According to r2SCAN+rVV10, the Mg₂NF (001)/GaAs (110) interface has a work per unit area to separate the interface into two free surfaces of 0.469 J m⁻², a shortest nearest-neighbour distance across the interface of 1.98 Å and an interface dipole potential of -1.43 eV.